Computed values

MnNi12Ga2Sb in I4/mmm | r2SCAN meta-GGA | formation energy from the elements -0.20 eV per atom
MgPtGe in P-62m, (30-32)-oriented surface | r2SCAN meta-GGA | workfunction 4.20 eV